compound, symmetry, theory, result
strontium calcium phosphide (SrCa2P), R-3m, r2SCAN+rVV10, imaginary part of the interband dielectric function at 0.5 eV 24; imaginary part of the interband dielectric function at 0.75 eV 20; imaginary part of the interband dielectric function at 1 eV 15; imaginary part of the interband dielectric function at 1.25 eV 11; imaginary part of the interband dielectric function at 1.5 eV 8.0; imaginary part of the interband dielectric function at 2 eV 4.2
zirconium platinum silicide (ZrPtSi3), P2/m, r²SCAN, imaginary part of the interband dielectric function at 0.5 eV 61; imaginary part of the interband dielectric function at 0.75 eV 54; imaginary part of the interband dielectric function at 1 eV 34; imaginary part of the interband dielectric function at 1.25 eV 26; imaginary part of the interband dielectric function at 1.5 eV 22; imaginary part of the interband dielectric function at 2 eV 21
LaRuGa6, P4/mmm, r²SCAN, imaginary part of the interband dielectric function at 0.5 eV 80; imaginary part of the interband dielectric function at 0.75 eV 62; imaginary part of the interband dielectric function at 1 eV 37; imaginary part of the interband dielectric function at 1.25 eV 24; imaginary part of the interband dielectric function at 1.5 eV 20; imaginary part of the interband dielectric function at 2 eV 17
intermetallic YMg7Ni5, Imm2, r²SCAN, imaginary part of the interband dielectric function at 3 eV 13; imaginary part of the interband dielectric function at 5 eV 4.6
DyAu2In, Fm-3m, r²SCAN, imaginary part of the interband dielectric function at 0.5 eV 19; imaginary part of the interband dielectric function at 0.75 eV 50; imaginary part of the interband dielectric function at 1 eV 46; imaginary part of the interband dielectric function at 1.25 eV 38; imaginary part of the interband dielectric function at 1.5 eV 33; imaginary part of the interband dielectric function at 2 eV 10
zirconium indium sulfide (Zr3InS), C2/m, r²SCAN, imaginary part of the interband dielectric function at 0.5 eV 39; imaginary part of the interband dielectric function at 0.75 eV 34; imaginary part of the interband dielectric function at 1 eV 29; imaginary part of the interband dielectric function at 1.25 eV 27; imaginary part of the interband dielectric function at 1.5 eV 22; imaginary part of the interband dielectric function at 2 eV 20
intermetallic MgAgAu14, P4/mmm, r²SCAN, imaginary part of the interband dielectric function at 0.5 eV 63; imaginary part of the interband dielectric function at 0.75 eV 22; imaginary part of the interband dielectric function at 1 eV 10; imaginary part of the interband dielectric function at 1.25 eV 5.9; imaginary part of the interband dielectric function at 1.5 eV 3.8; imaginary part of the interband dielectric function at 2 eV 1.9
intermetallic Tb4Co3Ga16, P4/mmm, r²SCAN, imaginary part of the interband dielectric function at 0.5 eV 33; imaginary part of the interband dielectric function at 0.75 eV 31; imaginary part of the interband dielectric function at 1 eV 43; imaginary part of the interband dielectric function at 1.25 eV 37; imaginary part of the interband dielectric function at 1.5 eV 36; imaginary part of the interband dielectric function at 2 eV 30
Fe2Pd3Ag, P4/mmm, r²SCAN, imaginary part of the interband dielectric function at 0.5 eV 35; imaginary part of the interband dielectric function at 0.75 eV 29; imaginary part of the interband dielectric function at 1 eV 26; imaginary part of the interband dielectric function at 1.25 eV 21; imaginary part of the interband dielectric function at 1.5 eV 20; imaginary part of the interband dielectric function at 2 eV 21
intermetallic Ba5Ga2Al3Pb, P-6m2, r²SCAN, imaginary part of the interband dielectric function at 0.5 eV 18; imaginary part of the interband dielectric function at 0.75 eV 14; imaginary part of the interband dielectric function at 1 eV 24; imaginary part of the interband dielectric function at 1.25 eV 27; imaginary part of the interband dielectric function at 1.5 eV 20; imaginary part of the interband dielectric function at 2 eV 19
intermetallic ZrTa2, P63/mmc, r²SCAN, imaginary part of the interband dielectric function at 3 eV 21; imaginary part of the interband dielectric function at 5 eV 9.5
intermetallic Ni2CuGa, Pmmn, r²SCAN, imaginary part of the interband dielectric function at 0.5 eV 32; imaginary part of the interband dielectric function at 0.75 eV 21; imaginary part of the interband dielectric function at 1 eV 23; imaginary part of the interband dielectric function at 1.25 eV 22; imaginary part of the interband dielectric function at 1.5 eV 19; imaginary part of the interband dielectric function at 2 eV 14
yttrium manganese cobalt carbide (YMnCoC2), I-4m2, r²SCAN, imaginary part of the interband dielectric function at 3 eV 11; imaginary part of the interband dielectric function at 5 eV 9.2
La4Sb3N2, C2/m, r2SCAN+rVV10, imaginary part of the interband dielectric function at 0.5 eV 12; imaginary part of the interband dielectric function at 0.75 eV 8.4; imaginary part of the interband dielectric function at 1 eV 6.5; imaginary part of the interband dielectric function at 1.25 eV 5.4; imaginary part of the interband dielectric function at 1.5 eV 5.3; imaginary part of the interband dielectric function at 2 eV 5.8
intermetallic Sc3Mg2Pd3, Immm, r²SCAN, imaginary part of the interband dielectric function at 0.5 eV 84; imaginary part of the interband dielectric function at 0.75 eV 51; imaginary part of the interband dielectric function at 1 eV 28; imaginary part of the interband dielectric function at 1.25 eV 17; imaginary part of the interband dielectric function at 1.5 eV 11; imaginary part of the interband dielectric function at 2 eV 7.2
ruthenium gallium germanide (Ru3GaGe2), P4/mmm, r²SCAN, imaginary part of the interband dielectric function at 3 eV 15; imaginary part of the interband dielectric function at 5 eV 6.9
intermetallic EuCu2Ga3, P6/mmm, r²SCAN, imaginary part of the interband dielectric function at 0.5 eV 119; imaginary part of the interband dielectric function at 0.75 eV 43; imaginary part of the interband dielectric function at 1 eV 25; imaginary part of the interband dielectric function at 1.25 eV 25; imaginary part of the interband dielectric function at 1.5 eV 30; imaginary part of the interband dielectric function at 2 eV 25
intermetallic BaAuIn, P-6m2, r²SCAN, imaginary part of the interband dielectric function at 3 eV 2.4; imaginary part of the interband dielectric function at 5 eV 6.1
iridium telluride (IrTe2), C2/m, r²SCAN, imaginary part of the interband dielectric function at 3 eV 20; imaginary part of the interband dielectric function at 5 eV 8.7
intermetallic CaLaMg2, P4/mmm, r²SCAN, imaginary part of the interband dielectric function at 3 eV 8.0; imaginary part of the interband dielectric function at 5 eV 3.4
La4CoNi, P21/m, r²SCAN, imaginary part of the interband dielectric function at 0.5 eV 66; imaginary part of the interband dielectric function at 0.75 eV 52; imaginary part of the interband dielectric function at 1 eV 47; imaginary part of the interband dielectric function at 1.25 eV 32; imaginary part of the interband dielectric function at 1.5 eV 28; imaginary part of the interband dielectric function at 2 eV 21
intermetallic NbWIr6, P-6m2, r²SCAN, imaginary part of the interband dielectric function at 0.5 eV 37; imaginary part of the interband dielectric function at 0.75 eV 27; imaginary part of the interband dielectric function at 1 eV 31; imaginary part of the interband dielectric function at 1.25 eV 25; imaginary part of the interband dielectric function at 1.5 eV 27; imaginary part of the interband dielectric function at 2 eV 31
hafnium rhodium antimonide (HfRh6Sb), P4/mmm, r²SCAN, imaginary part of the interband dielectric function at 3 eV 19; imaginary part of the interband dielectric function at 5 eV 8.6
TaRh6Sn, P4/mmm, r²SCAN, imaginary part of the interband dielectric function at 3 eV 24; imaginary part of the interband dielectric function at 5 eV 8.2
δ-H2Nb, -, r²SCAN, imaginary part of the interband dielectric function at 0.5 eV 28; imaginary part of the interband dielectric function at 0.75 eV 18; imaginary part of the interband dielectric function at 1 eV 17; imaginary part of the interband dielectric function at 1.25 eV 17; imaginary part of the interband dielectric function at 1.5 eV 19; imaginary part of the interband dielectric function at 2 eV 14
intermetallic Sc2ZnAl3, Fmmm, r²SCAN, imaginary part of the interband dielectric function at 3 eV 16; imaginary part of the interband dielectric function at 5 eV 10
intermetallic La3MgIn2, P4/mmm, r²SCAN, imaginary part of the interband dielectric function at 3 eV 9.9; imaginary part of the interband dielectric function at 5 eV 5.3
intermetallic Sr3Mg2Ga4, C2/m, r²SCAN, imaginary part of the interband dielectric function at 3 eV 10; imaginary part of the interband dielectric function at 5 eV 3.9
strontium rhodium silicide (SrRh2Si2), Fddd, r²SCAN, imaginary part of the interband dielectric function at 0.5 eV 53; imaginary part of the interband dielectric function at 0.75 eV 37; imaginary part of the interband dielectric function at 1 eV 31; imaginary part of the interband dielectric function at 1.25 eV 23; imaginary part of the interband dielectric function at 1.5 eV 13; imaginary part of the interband dielectric function at 2 eV 8.1
rubidium potassium barium bromide (Rb3K2BaBr6), C2/m, r2SCAN+rVV10, imaginary part of the interband dielectric function at 0.5 eV 0.55; imaginary part of the interband dielectric function at 0.75 eV 0.24; imaginary part of the interband dielectric function at 1 eV 0.23; imaginary part of the interband dielectric function at 1.25 eV 1.4; imaginary part of the interband dielectric function at 1.5 eV 0.91; imaginary part of the interband dielectric function at 2 eV 0.26
intermetallic PdPt3Ga4, R3, r²SCAN, imaginary part of the interband dielectric function at 0.5 eV 17; imaginary part of the interband dielectric function at 0.75 eV 21; imaginary part of the interband dielectric function at 1 eV 34; imaginary part of the interband dielectric function at 1.25 eV 35; imaginary part of the interband dielectric function at 1.5 eV 26; imaginary part of the interband dielectric function at 2 eV 20
eta-CFe6W6, -, r²SCAN, imaginary part of the interband dielectric function at 0.5 eV 111; imaginary part of the interband dielectric function at 0.75 eV 75; imaginary part of the interband dielectric function at 1 eV 60; imaginary part of the interband dielectric function at 1.25 eV 45; imaginary part of the interband dielectric function at 1.5 eV 41; imaginary part of the interband dielectric function at 2 eV 28